Calculated properties

| Compound | Space group | Case | Theory | In s contribution to the monolayer valence band maximum [%] | Proportion of indium p states at the top of the valence band of a free-standing single layer [%] | K s contribution to the monolayer valence band maximum [%] | S s contribution to the monolayer valence band maximum [%] | Proportion of sulfur p states at the top of the valence band of a free-standing single layer [%] | Sn s contribution to the monolayer valence band maximum [%] |
|---|---|---|---|---|---|---|---|---|---|
| potassium indium tin sulfide (KInSn4S10) | No. 12 | orbitals: In K S Sn | r2SCAN+rVV10 | 0.00 | 0.00 | 0.00 | 0.00 | 98 | 0.00 |